{"compound": "Ca2HfZrAs4", "space_group": "P2/m", "system": "on the lattice of Ca2HfZrP4", "method": "PET-OMat-S (machine-learned potential)", "remark": "without LO-TO splitting", "top zone-centre optical mode [cm-1]": 265}
{"compound": "ordered Sr0.5Ca0.5Br", "space_group": "R-3m", "system": "+1.5% uniaxial strain along [1-100]", "method": "HSE", "N(E) within ~0.2 eV of E_F [states/eV per atom]": 0.305, "mean Fermi speed [10⁵ m/s]": 4.666, "E(ε) − E(0) [meV atom⁻¹]": 0.515, "tension-positive uniaxial stress [GPa]": 0.269}
{"compound": "Zn4SiGe3N8", "space_group": "P1", "method": "HSE", "remark": "doubtful: it includes the strain energy of another functional's geometry", "mixing enthalpy with respect to Pna21 ZnSiN2 and Pna21 ZnGeN2 [meV atom⁻¹]": 3.694}
{"compound": "Ga2AlP2As", "space_group": "P-3m1", "system": "at 1.5 GPa", "method": "HSE", "N(E) within ~0.2 eV of E_F [states/eV per atom]": 0.278}
{"compound": "ZrIn2Si", "space_group": "I4/mmm", "method": "TPSS", "heat of formation [eV atom⁻¹]": -0.2}
{"compound": "AgAl5", "space_group": "P-3m1", "method": "PET-OMat-S (machine-learned potential)", "heat of formation [eV atom⁻¹]": 0.0}
{"compound": "Li2LaInTe4", "space_group": "P2/m", "method": "r2SCAN+D3(BJ)", "electron band mass [m_e]": 1.16}
{"compound": "CsNaMg2As2", "space_group": "P4mm", "method": "GGA-PBEsol", "remark": "without LO-TO splitting", "top zone-centre optical mode [cm-1]": 296}
{"compound": "CdZnAl2In2O8", "space_group": "Cm", "method": "r²SCAN", "maximum zone-centre phonon frequency ω_max of the modelled cell [cm-1]": 732.0, "mixing enthalpy with respect to R3m CdZnIn4O8 and R3m CdZnAl4O8 [meV atom⁻¹]": 73.19}
{"compound": "Ca2In3GaTe8", "space_group": "Pm", "method": "r²SCAN", "density [g/cc]": 5.260, "mean distance to the closest neighbouring atom [Å]": 2.822, "cell parameter a [Å]": 6.754, "b-axis lattice constant [Å]": 11.63, "c lattice constant [Å]": 6.831, "conventional-cell β [degrees]": 116.9}
{"compound": "TaAg2Cu3", "space_group": "P4mm", "method": "SCAN", "remark": "doubtful: it includes the strain energy of another functional's geometry", "heat of formation [eV atom⁻¹]": 0.1}
{"compound": "PdNiIn2", "space_group": "Fm-3m", "method": "r²SCAN", "cell parameter a [Å]": 6.399, "density [g/cc]": 10.01, "mean distance to the closest neighbouring atom [Å]": 2.771}
{"compound": "TiSiP2", "space_group": "Pm", "method": "GGA-PBEsol", "N(E) within ~0.2 eV of E_F [states/eV per atom]": 0.066, "VRH shear modulus G [GPa]": 88.50, "Young's modulus E in the Hill approximation [GPa]": 215.6, "ν_VRH": 0.218, "longitudinal sound velocity v_l (polycrystalline) [km/s]": 7.906, "S-wave velocity of the polycrystalline material [km/s]": 4.747}
{"compound": "RuAl2", "space_group": "Fddd", "system": "-1% biaxial strain in the (001) plane", "method": "PET-MAD-S 1.6 (machine-learned potential)", "volume [Å³ per atom]": 14}
{"compound": "LaYCdZn", "space_group": "P4mm", "method": "r²SCAN", "volume [Å³ per atom]": 26}
{"compound": "LaLuO3 (lanthanum lutetium oxide)", "space_group": "Pnma", "system": "+1% uniaxial strain along [100]", "method": "PET-OMat-S (machine-learned potential)", "volume [Å³ per atom]": 15}
{"compound": "Sr4OSe3", "space_group": "P4/mmm", "method": "r²SCAN", "electron band mass [m_e]": 0.45}
{"compound": "ordered Ba0.5Sr0.5Zn", "space_group": "P4/mmm", "method": "rMS-RPBEl", "N(E) within ~0.2 eV of E_F [states/eV per atom]": 0.715, "mean Fermi speed [10⁵ m/s]": 4.664}
{"compound": "Mg4Pb2Se5S", "space_group": "C2/m", "method": "HSE", "theoretical bandgap [eV]": 1.6}
{"compound": "Ce2O2Te", "space_group": "P-3m1", "method": "HSE", "heat of formation [eV atom⁻¹]": -3.3}
{"compound": "LaCu4In", "space_group": "F-43m", "system": "+2% biaxial strain in the (001) plane", "method": "PET-OMat-S (machine-learned potential)", "lowest optical-branch frequency at the BZ center (negative for an imaginary mode) [cm-1]": 92.77}
{"compound": "Ag2Zn3Al3", "space_group": "R32", "method": "r²SCAN", "cell parameter a [Å]": 7.093, "c lattice constant [Å]": 8.692, "density [g/cc]": 6.482, "mean distance to the closest neighbouring atom [Å]": 2.580}
{"compound": "Al4TeSeS2", "space_group": "R3m", "system": "at 4 GPa", "method": "PET-OMAD-S+D3(BJ) (machine-learned potential)", "lowest optical-branch frequency at the BZ center (negative for an imaginary mode) [cm-1]": 17.87}
{"compound": "NbTa2VC2", "space_group": "Pm", "method": "GGA-PBEsol", "remark": "without LO-TO splitting", "top zone-centre optical mode [cm-1]": 711}